Computed values

According to LAK on r2SCAN geometries, an O atom (bonded to 3 In and 1 Zn; 3.67 Å from the defect) at interstitial H (charge -1; as H on metal; nearest metals Zn at 1.7 Å, In at 1.8 Å, Zn at 2.9 Å, Ga at 3.2 Å and In at 3.4 Å) in a-InGaZnO4 cooled at a rate of 270 × 10¹² K/s (remark: such values missed their lab check; a learned potential made the glass; usually not the lowest form at this charge; includes a lasting rearrangement of the glass) has a ¹⁷O quadrupolar coupling constant C_Q of -1.76 MHz.